- Co$_3$NiCu$_2$ (space group Cm), -2% uniaxial strain parallel to [010]: DFT (PBE) longest Co bond length in the first coordination shell 2.586 Å, average lateral strain 0.637 %
- Sr$_4$CuCoN$_4$ (space group C2/m), +0.5% equibiaxial strain in (001): r2SCAN meta-GGA longest Co bond length in the first coordination shell 1.670 Å, (001) out-of-plane strain -0.412 %
- Fe3Co2Pt (space group Imma): DFT (PBE) longest Co bond length in the first coordination shell 2.820 Å